Formula  Symmetry  Case  Theory  Remark  Result
ZrO2 (polar orthorhombic Pca2₁) doped with Mg on 6.25% of the cation sublattice and charge-balanced by vacancies on 3.12% of O sites  -  zero stress, single Zr30Mg2O62 SQS, homogeneous polarization switching via the tetragonal phase  r²SCAN+rVV10  -  V‡ per cation site 33.72 Å^3; calculated bandgap energy (at the transition state) 4.33 eV
CH3CCH(ads) on Mo(321)  -  -  rev-vdW-DF2  this method missed its lab check  adsorbate binding energy (negative = attractive) -3.73 eV; formation energy relative to CH4(g) and H2(g) 1.10 eV
RuAl  Pm-3m  Ge on Ru's site at the top of the slip by [001] on (110)  r2SCAN meta-GGA  not checked against measurements; this method probably overstates the magnetism; the straight path's top, though a path that relaxes sideways is lower  segregation energy at the site closest to the fault plane (negative = bound) 0.308 eV; segregation energy at the lowest-energy site near the fault (negative = bound) 0.009 eV
reaction SiN(C(CH3)(NCH3))(CH3)* → Me-amd* + Si* on Si-terminated MnP-type RhSi(011) (axes b < a < c)  -  Me-amd: N,N'-dimethylacetamidinate  harmonic transition-state theory on r²SCAN+rVV10//rev-vdW-DF2  the same calculation in rev-vdW-DF2 missed its lab check on barriers  log10 of the forward rate constant in s⁻¹ at 200 °C 1.9; log10 of the forward rate constant in s⁻¹ at 300 °C 3.7; log10 of the forward rate constant in s⁻¹ at 400 °C 5.0; log10 of the backward rate constant in site⁻¹ s⁻¹ at 300 °C and unit coverages 5.2
amorphous SiO2 with 4.1 OH per nm²  -  HfCl4 adsorbed on a full inhibitor layer of 1,2,4-triazole (bound by triazole + OH* → C2H2N3* + H2O; 3.4 per nm²), less one molecule per cell,, 1.45 nm² cell  ωB97M-V//r²SCAN+rVV10  not checked against measurements; one patch of a glass that a learned potential made; the slab has a lower form  energy change on adsorption of the intact molecule (negative if bound) -1.81 eV
fluorinated α-Al2O3 (0001) surface with an F coverage of 10.2 nm⁻²  -  ligand transfer F* + AlCl(CH3)2 → Cl* + AlF(CH3)2, which hands Cl to a top Al atom (originally bonded to 2 O and 2 F), periodic surface cell, 1.37 nm² in area  HSE06-D3(BJ)//r²SCAN+rVV10  r2SCAN+rVV10 missed its lab check on barriers; a higher saddle may lie on the way; a lower path may exist; the starting site has a lower form  Ea from the adsorbed state 0.15 eV; energy of the transition state relative to the isolated reactants -1.63 eV; energy barrier of the back reaction from the adsorbed products 0.37 eV; overall activation barrier including product desorption (maximum energy increase from any state to a subsequent one) 1.94 eV
SF6 on 1 ML H-capped Si(111) (one H atop each top Si)  -  molecular adsorbate, areal density 0.87 nm⁻²  r²SCAN+rVV10  -  shortest nonbonded F···H distance between adsorbate F and surface H 2.82 Å; largest change in S-F bond length on adsorption 0.002 Å
gas-phase dissociative electron attachment e⁻ + MoCl4(NCMe) → MoCl3(NCMe) + Cl⁻  -  NCMe: acetonitrile  ωB97M-V//ωB97X-D3(BJ)  not checked against measurements  thermodynamic threshold energy at 0 K -0.23 eV
step in which adsorbed CH3CNCH3 and adsorbed O react to give adsorbed CH3NCCH2 and adsorbed OH on Ru(10-11)  -  -  harmonic transition-state theory on optB88-vdW//rev-vdW-DF2  the same calculation in rev-vdW-DF2 missed its lab check on barriers  log10 k_fwd (s⁻¹ per site, unit coverages) at 200 °C 0.9; log10 k_fwd (s⁻¹ per site, unit coverages) at 300 °C 3.0; log10 k_fwd (s⁻¹ per site, unit coverages) at 400 °C 4.4; log10 of the backward rate constant in site⁻¹ s⁻¹ at 300 °C and unit coverages 5.9
hydroxylated monoclinic HfO2(-111) slab carrying 2.3 bridging and 2.3 terminal OH groups per square nanometer  -  gain peak (mostly the wag of CH2 bonded to C and Zn) in the infrared difference spectrum (after less before, reacting groups only, field normal to the surface, 20 cm-1 line width) of the step O-H* + ZnEt2 → O-ZnEt* + C2H6, computational cell 1.3 nm² in area  r²SCAN+rVV10  not checked against measurements; the product may have lower forms  ΔIIR gained per cell (equal-height single line) 1.4 km/mol
amorphous MgSiO3  -  reaction Si-O + HF → Si-F + H-O of one molecule with one Si-O bond, mean over 3 typical bonds  r²SCAN+rVV10  this method missed its lab check on reaction energies; a learned potential made the glass; the search is unsure in glasses with a metal; many such bonds gave no path; at some sites the attacked bond doesn't fully break; at some sites the search may have missed a lower form  reaction energy ΔE referenced to the isolated molecule and the bare glass, negative if favorable -0.40 eV
amorphous 1:1:2 indium-gallium-zinc oxide  -  O atom (bonded to 2 In and 1 Zn; 2.77 Å from the defect) at interstitial H (charge +1; as a hydroxyl; nearest metals In at 2.5 Å, Zn at 2.5 Å, In at 2.7 Å, In at 2.7 Å and Zn at 2.7 Å)  LAK on r²SCAN geometries  such values missed their lab check; a learned potential made the glass  ¹⁷O quadrupole coupling constant (C_Q) 5.53 MHz
isolated Ti atom on substrate-free 1H-WSe2 single layer with a same-side Se vacancy pair on nearest-neighbour sites of the upper face  -  landing site when arriving from above, periodic 79-atom sheet  HSE06+rVV10 on r²SCAN+rVV10 geometries  -  E_HOMO vs. vacuum level on the side with the atom -5.30 eV; E_LUMO vs. vacuum level on the side with the atom -3.80 eV
Si-terminated (112) slab of tetragonal WSi2 with P substituted at one Si site 2.5 Å below the surface  -  -  r²SCAN+rVV10 on rescaled rev-vdW-DF2 geometries  the same calculation in rev-vdW-DF2 missed its lab check on pure metals  substitutional incorporation energy (P source: gaseous PH3 minus 3/2 H2, Si sink: crystalline Si) -0.06 eV; seg. energy (ref. like site at depth 4.4 Å, negative favors this site) 0.00 eV
the fifth intermediate in the aqueous cleavage of the Si-N bond of SiF3-NHSiH3 (a cluster model of silicon nitride) by water (helped by F⁻)  -  3 further explicit waters, etchant at 1 mol/L, associative path; at this point: adduct  B3LYP-D4/C-PCM  -  Si-N bond distance (bond to the leaving group) 1.974 Å
wurtzite GaN  P63mc  P on N's site, neutral, averaged over directions  HSE06 (partly with r²SCAN force constants) + T-matrix and Boltzmann transport  the same calculation in r2SCAN missed its lab check  kL (300 K, defect conc. 1e17 cm⁻³) 238 W/(m K); lattice thermal conductivity at room temperature for a defect concentration of 1 × 10¹⁸ cm⁻³ 237 W/(m K); phononic thermal conductivity at room temperature with 1 × 10¹⁹ defects per cubic centimetre 224 W/(m K); phonon thermal conductivity at room temperature and a defect density of 1 × 10²⁰ cm⁻³ 164 W/(m K); lattice thermal conductivity (LTC) with 1 × 10^21 defects/cm^3 at room temperature 80.1 W/(m K)
AuAl  #11  grain-boundary-free, perfectly rough surfaces (p = 0), orientationally averaged  PBEsol + a Boltzmann size-effect model  not checked against measurements; its bulk resistivity comes from a calculation that missed its lab check  resistivity at 295 K for a film thickness of 5 nm 26.8 μΩ cm; resistivity at 295 K for a film thickness of 10 nm 19.6 μΩ cm; resistivity at 295 K for a film thickness of 20 nm 15.6 μΩ cm; resistivity at 295 K for a film thickness of 50 nm 13.3 μΩ cm
breakdown of CH2OH already adsorbed on Co/Si-terminated CoSi(100) into CH2* and OH*  -  -  rev-vdW-DF2  -  d(C–O) at the transition state for the bond being cleaved 1.90 Å; magnitude of the imaginary frequency at the transition state in the rigid-slab approximation 289 cm-1; transition-state net Bader charge of the adsorbate -0.65 e; ΔE_ZPE‡ for the forward reaction -0.09 eV
amorphous 1:3:2 indium-gallium-zinc oxide  -  O atom (bonded to 1 In, 2 Ga and 1 Zn at 1.93 to 2.16 Å), defect-free quenched configuration #7  HSE06 on r²SCAN geometries  such values missed their lab check; a learned potential made the glass  ¹⁷O quadrupole coupling constant (C_Q) -2.18 MHz
ZnO (space group P63mc) with 1.39% In occupancy of the Zn sites (5.9×10²⁰ In atoms per cm³)  -  periodically repeated neutral dopants, lattice constants fixed at the undoped r2SCAN values, no SOC  TASK on r²SCAN geometries  the same calculation in HSE06 missed its lab check  BM shift (undoped host, RBA, same electron density n) 0.882 eV; optical effective mass of the undoped host in the rigid-band approximation at the same electron concentration 0.398 m_0; unscreened plasma energy Ep for an equal density of conduction electrons in the frozen band structure of the undoped crystal 1.43 eV
4H-SiC  -  O on the C site, C(h) site, total magnetization 0 μ_B (q = +2) and 1 μ_B (q = +1)  r2SCAN meta-GGA  this method missed its lab check  (2+/+) CTL above the VBM 1.71 eV; (2+/+) CTL below the CBM 0.90 eV
HfZrO4  #7  Al on the Zr site adjacent to N on the O site, ordered alloy, lowest-energy configuration for each charge state  HSE06 hybrid DFT  not checked against measurements  relaxation volume ΔV_rel of the +3 charge state, Fermi energy at the valence band edge 2.2 Å^3; relaxation volume ΔV_rel of the +3 charge state, Fermi energy at the conduction band edge 7.4 Å^3
AlN(0001), with NH2 on three in four of the top Al atoms and NH3 on the rest  -  Cl atom (bonded to Al; accepting an H bond from N) of intact adsorbed AlMe2Cl, coverage 1.00 per nm²  r²SCAN+rVV10  the slab has an unscreened polarization field  d(Cl–Al) 2.20 Å; acceptor···H separation in the H bond accepted from N–H 2.42 Å; vertical offset Δz from the highest non-H atom of the pre-adsorption surface 2.8 Å
amorphous form of InGaZnO4  -  In atom (bonded to 5 O; to 6 O without the defect; 2.32 Å from the defect) at an O vacancy (charge +2; the missing O was bonded to 2 In and 2 Ga; nearest metals Ga at 2.2 Å, In at 2.3 Å, Ga at 2.3 Å, In at 2.7 Å and Zn at 3.0 Å)  r2SCAN meta-GGA  such values missed their lab check, which had only other elements; a learned potential made the glass; includes a lasting rearrangement of the glass  ¹¹⁵In C_Q -409 MHz; quadrupolar asymmetry parameter ηQ 0.56